{"formula": "HfZrS4", "case": "sheet, -2% biaxial strain in its plane", "xc": "LDA", "mean distance to the closest neighbouring atom [Å]": 2.506, "vertical height h between the lowest and highest atoms [Å]": 2.962, "shortest center-to-vertex distance in the Hf coordination polyhedron [Å]": 2.500, "largest Hf–ligand distance in the first coordination shell [Å]": 2.505}
{"formula": "ordered TlGaSe0.5Te1.5", "sg": "Fmm2", "case": "[100] axis strained by +1.5%, remaining dimensions unchanged", "xc": "PBEsol", "mean distance to the closest neighbouring atom [Å]": 2.766, "shortest center-to-vertex distance in the Tl coordination polyhedron [Å]": 3.380, "largest Tl–ligand distance in the first coordination shell [Å]": 3.526}
{"formula": "Ir3Al4", "sg": "C2/m", "case": "on the lattice of Ni3Al4", "xc": "PBEsol", "mean distance to the closest neighbouring atom [Å]": 2.405, "mean first-shell distance at the Ir site [Å]": 2.594}
{"formula": "Ni2Ge (dinickel germanide)", "sg": "P6_3/mmc", "case": "keeping the Pt2Ge lattice", "xc": "PBEsol", "mean distance to the closest neighbouring atom [Å]": 2.564, "mean first-shell distance at the Ni site [Å]": 2.791}
{"formula": "CdPbTe2 (cadmium lead telluride)", "sg": "P3m1", "case": "keeping the CdHgTe2 lattice", "xc": "r2SCAN", "mean distance to the closest neighbouring atom [Å]": 2.793, "mean distance between the lead site and the 4 closest atoms [Å]": 2.987}
{"formula": "ordered Cd0.25Zn0.75O", "sg": "Pm", "case": "keeping the MgZn3O4 lattice", "xc": "PBE", "mean distance to the closest neighbouring atom [Å]": 1.967, "mean distance between the cadmium site and the 4 closest atoms [Å]": 2.146}
{"formula": "Pt3GeSe4", "case": "nanosheet", "xc": "PBE", "mean distance to the closest neighbouring atom [Å]": 2.500, "vertical height h between the lowest and highest atoms [Å]": 2.148, "cell parameter a [Å]": 6.710, "mean distance between the platinum site and the 4 closest atoms [Å]": 2.463}
{"formula": "Ta2WCN2", "sg": "Pm", "case": "+2.4% (010) biaxial strain, out-of-plane dimension fixed", "xc": "PBE", "mean distance to the closest neighbouring atom [Å]": 2.119, "shortest center-to-vertex distance in the N coordination polyhedron [Å]": 2.074, "largest N–ligand distance in the first coordination shell [Å]": 2.215}
{"formula": "MoV3Se8 (molybdenum vanadium selenide)", "sg": "C2/m", "case": "-2.4% (001) biaxial strain, out-of-plane dimension fixed", "xc": "PBEsol", "mean distance to the closest neighbouring atom [Å]": 2.432, "shortest center-to-vertex distance in the Se coordination polyhedron [Å]": 2.420, "largest Se–ligand distance in the first coordination shell [Å]": 2.470}
{"formula": "Bi2RuFeO6 (bismuth ruthenium iron oxide)", "sg": "R3", "case": "-4.5% (0001) biaxial strain, out-of-plane dimension fixed", "xc": "PBE", "mean distance to the closest neighbouring atom [Å]": 2.037, "shortest center-to-vertex distance in the Fe coordination polyhedron [Å]": 1.936, "largest Fe–ligand distance in the first coordination shell [Å]": 2.049}
{"formula": "ZnInAlS4 (zinc indium aluminum sulfide)", "sg": "I-4", "case": "keeping the ZnGaAlS4 lattice", "xc": "LDA", "mean distance to the closest neighbouring atom [Å]": 2.273, "mean distance between the indium site and the 4 closest atoms [Å]": 2.424}
{"formula": "VReS4 (vanadium rhenium sulfide)", "sg": "P-6m2", "case": "keeping the WReS4 lattice", "xc": "PBE+D3(BJ)", "mean distance to the closest neighbouring atom [Å]": 2.369, "mean distance between the vanadium site and the 6 closest atoms [Å]": 2.342}
{"formula": "Zn4InScO7", "sg": "P63/mmc", "case": "on the lattice of Zn4InGaO7", "xc": "PBE", "mean distance to the closest neighbouring atom [Å]": 1.986, "mean distance between the scandium site and the 5 closest atoms [Å]": 2.005}
{"formula": "Zr-Pd-Sn compound ZrPdSn", "sg": "F-43m", "case": "+1.5% (111) biaxial strain, out-of-plane dimension fixed", "xc": "PBE", "mean distance to the closest neighbouring atom [Å]": 2.775, "shortest center-to-vertex distance in the Sn coordination polyhedron [Å]": 2.779, "largest Sn–ligand distance in the first coordination shell [Å]": 2.800}
{"formula": "IrCo2Al", "sg": "Immm", "case": "-1.5% uniaxial strain along [100], other dimensions held", "xc": "PBEsol", "mean distance to the closest neighbouring atom [Å]": 2.454, "shortest center-to-vertex distance in the Al coordination polyhedron [Å]": 2.446, "largest Al–ligand distance in the first coordination shell [Å]": 2.478}
{"formula": "HfTi2ZrO8", "sg": "Pmm2", "case": "+1.8% shear strain between [010] and [001]", "xc": "PBEsol", "mean distance to the closest neighbouring atom [Å]": 1.980, "shortest center-to-vertex distance in the Hf coordination polyhedron [Å]": 2.010, "largest Hf–ligand distance in the first coordination shell [Å]": 2.141}
{"formula": "ordered Hf0.5Zr0.5Se1.5Te0.5", "case": "nanosheet, biaxial strain ε∥ = +0.5%", "xc": "PBEsol", "mean distance to the closest neighbouring atom [Å]": 2.691, "vertical height h between the lowest and highest atoms [Å]": 3.398, "shortest center-to-vertex distance in the Hf coordination polyhedron [Å]": 2.635, "largest Hf–ligand distance in the first coordination shell [Å]": 2.888}
{"formula": "La2ScInO6 (lanthanum scandium indium oxide)", "sg": "P2_1/c", "case": "+2.4% (001) biaxial strain, out-of-plane dimension fixed", "xc": "PBEsol", "mean distance to the closest neighbouring atom [Å]": 2.190, "shortest center-to-vertex distance in the In coordination polyhedron [Å]": 2.185, "largest In–ligand distance in the first coordination shell [Å]": 2.233}
{"formula": "Nb-Ni-Al compound NbNiAl2", "sg": "I-4m2", "case": "[110]–[001] shear strain: +1.5%", "xc": "PBEsol", "mean distance to the closest neighbouring atom [Å]": 2.665, "shortest center-to-vertex distance in the Ni coordination polyhedron [Å]": 2.666, "largest Ni–ligand distance in the first coordination shell [Å]": 2.786}
{"formula": "SrAl6ZrO12 (strontium aluminum zirconium oxide)", "sg": "C2", "case": "-3% (100) biaxial strain, out-of-plane dimension fixed", "xc": "PBE", "mean distance to the closest neighbouring atom [Å]": 1.801, "shortest center-to-vertex distance in the Sr coordination polyhedron [Å]": 2.394, "largest Sr–ligand distance in the first coordination shell [Å]": 2.394}
{"formula": "Sr-Pb compound SrPb3", "sg": "Pm-3m", "case": "-3% (001) biaxial strain, out-of-plane dimension fixed", "xc": "r2SCAN", "mean distance to the closest neighbouring atom [Å]": 3.435, "shortest center-to-vertex distance in the Pb coordination polyhedron [Å]": 3.435, "largest Pb–ligand distance in the first coordination shell [Å]": 3.489}
{"formula": "FeCo2CSn", "sg": "P4/mmm", "case": "[001]–[110] shear strain: +1.12%", "xc": "PBE", "mean distance to the closest neighbouring atom [Å]": 2.086, "shortest center-to-vertex distance in the Co coordination polyhedron [Å]": 1.922, "largest Co–ligand distance in the first coordination shell [Å]": 1.922}
{"formula": "GeS (germanium monosulfide)", "case": "nanosheet, biaxial strain ε∥ = +0.5%", "xc": "PBE", "mean distance to the closest neighbouring atom [Å]": 2.422, "vertical height h between the lowest and highest atoms [Å]": 2.562, "shortest center-to-vertex distance in the S coordination polyhedron [Å]": 2.422, "largest S–ligand distance in the first coordination shell [Å]": 2.473}
{"formula": "NaVS3 (sodium vanadium sulfide)", "sg": "R3c", "case": "keeping the NaNbS3 lattice", "xc": "PBEsol", "mean distance to the closest neighbouring atom [Å]": 2.292, "mean distance between the vanadium site and the 6 closest atoms [Å]": 2.442}
{"formula": "HfTaS2Se2", "sg": "Pm", "case": "+3% (100) biaxial strain, out-of-plane dimension fixed", "xc": "PBE+D3(BJ)", "mean distance to the closest neighbouring atom [Å]": 2.546, "shortest center-to-vertex distance in the Se coordination polyhedron [Å]": 2.612, "largest Se–ligand distance in the first coordination shell [Å]": 2.690}
{"formula": "SnPtS3Se", "sg": "P3m1", "case": "-2.4% (0001) biaxial strain, out-of-plane dimension fixed", "xc": "PBE+D3(BJ)", "mean distance to the closest neighbouring atom [Å]": 2.488, "shortest center-to-vertex distance in the S coordination polyhedron [Å]": 2.387, "largest S–ligand distance in the first coordination shell [Å]": 2.557}
{"formula": "ordered Ba0.5Ca0.5HfO3", "sg": "Pmm2", "case": "keeping the BaCaTi2O6 lattice", "xc": "PBE", "mean distance to the closest neighbouring atom [Å]": 2.084, "mean distance between the hafnium site and the 5 closest atoms [Å]": 1.976}
{"formula": "La2CdSnO6", "sg": "P21/c", "case": "+3.6% shear strain between [100] and [010]", "xc": "PBEsol", "mean distance to the closest neighbouring atom [Å]": 2.146, "shortest center-to-vertex distance in the Cd coordination polyhedron [Å]": 2.179, "largest Cd–ligand distance in the first coordination shell [Å]": 2.411}
{"formula": "MoSi3C4", "sg": "P3m1", "case": "[11-20]–[1-100] shear strain: +3%", "xc": "PBEsol", "mean distance to the closest neighbouring atom [Å]": 1.894, "shortest center-to-vertex distance in the Si coordination polyhedron [Å]": 1.874, "largest Si–ligand distance in the first coordination shell [Å]": 1.918}
{"formula": "TiVO4", "sg": "P-421m", "case": "-3% uniaxial strain along [001], other dimensions held", "xc": "PBEsol", "mean distance to the closest neighbouring atom [Å]": 1.878, "shortest center-to-vertex distance in the V coordination polyhedron [Å]": 1.861, "largest V–ligand distance in the first coordination shell [Å]": 1.921}
{"formula": "Ag4FCl3", "sg": "P4/mmm", "case": "+1% (110) biaxial strain, out-of-plane dimension fixed", "xc": "PBEsol", "mean distance to the closest neighbouring atom [Å]": 2.500, "shortest center-to-vertex distance in the F coordination polyhedron [Å]": 2.380, "largest F–ligand distance in the first coordination shell [Å]": 2.380}
{"formula": "Au-Zn compound AuZn", "sg": "Pm-3m", "case": "keeping the CuZn lattice", "xc": "PBE", "mean distance to the closest neighbouring atom [Å]": 2.563, "mean distance between the gold site and the 8 closest atoms [Å]": 2.563}